With r²SCAN, we obtain for a (100)-oriented tetragonal Ge2 Mg1 Pd1 Sr1 surface [I-4m2] (t_film = 8.6 Å) a mean NN distance of 2.667 Å, a film thickness measured between the outermost atomic centers of 6.701 Å and a shortest nearest-neighbor distance of 2.435 Å.

With r²SCAN, we obtain for a (11-20)-oriented rhombohedral C1 Hf1 S1 Zr1 surface [R3m] (t_film = 5.0 Å) a mean NN distance of 2.263 Å, a film thickness measured between the outermost atomic centers of 3.986 Å and a shortest nearest-neighbor distance of 2.133 Å.

With r²SCAN, we obtain for a (11-20)-oriented hexagonal Au1 In1 Zr1 surface [P63/mmc] (t_film = 4.8 Å) a mean NN distance of 2.774 Å, a film thickness measured between the outermost atomic centers of 3.128 Å and a shortest nearest-neighbor distance of 2.634 Å.

With GGA-PBEsol, we obtain for a (010) thin film of Ga4 Pd1 Pt1 Sc2 (thickness ≈ 8 Å, indices referred to the ordered cell, Al substituted for the outermost Ga) a mean NN distance of 2.563 Å, a distance between the outermost atomic planes of 6.451 Å and a first-neighbor distance from a substitutional site to the film's host atoms of 2.477 Å.

With HSE, we obtain for the (11-20) surface of GaBNP [P3m1] (4.8 Å film) a mean NN distance of 1.684 Å, a film thickness measured between the outermost atomic centers of 3.600 Å and a shortest nearest-neighbor distance of 1.394 Å.

Calculations on a (110)-oriented cubic Au1 Ge1 La1 Sr1 surface [F-43m] (t_film = 7.9 Å) with r²SCAN yield a mean NN distance of 3.169 Å, a film thickness measured between the outermost atomic centers of 5.842 Å and a shortest nearest-neighbor distance of 3.075 Å.

With GGA-PBEsol, we obtain for a (100) thin film of B2 Ti2 W1 (thickness ≈ 9 Å, indices referred to the ordered cell, Zr substituted for the outermost Ti) a mean NN distance of 2.097 Å, a distance between the outermost atomic planes of 8.297 Å and a first-neighbor distance from a substitutional site to the film's host atoms of 2.371 Å.

With GGA-PBEsol, we obtain for a (110) thin film of Bi1 Fr3 (thickness of about 10 Å, with substitution of the outermost Fr by Li) a mean NN distance of 3.560 Å, a distance between the outermost atomic planes of 6.922 Å and a first-neighbor distance from a substitutional site to the film's host atoms of 3.547 Å.